{"formula": "adsorbate-free monoclinic ZrO2(001) surface", "case": "ordered monolayer of the alcohol C12H26O (R-OH → RO* + H*, R = dodecyl, H* on a surface anion), molecules packed at 3.73 per nm², 1 to a cell", "xc": "rev-vdW-DF2", "remark": "this kind of calculation missed its lab check", "z_max(molecules) − z_max(uncoated surface), excluding H atoms [Å]": 10.9}